DFT results

formula, case, method, remark, result
"aniline adsorbed on AlN(10-10), with one NH2 on each top Al and one H on each top N", "molecular adsorbate, areal density 1.08 nm⁻²", r²SCAN+rVV10, -, deformation energy of the surface 0.07 eV; deformation energy of the adsorbate 0.01 eV; interaction energy of the deformed adsorbate and surface -0.72 eV; nonlocal dispersion term of the adsorption energy -0.31 eV
gallium nitride, "Sb replacing Ga, charge state +1, 1 unpaired electron, free-carrier scattering neglected, directionally averaged", r²SCAN + T-matrix and Boltzmann transport, "this method missed its lab check on dopants that give free carriers; the defect's scattering is probably a little low; leaves out scattering by the defect's spin or reorientation; rough, as it's largely extrapolated to long waves", lattice thermal conductivity at 300 K (1e21 defects/cm³) 14.4 W/(m K)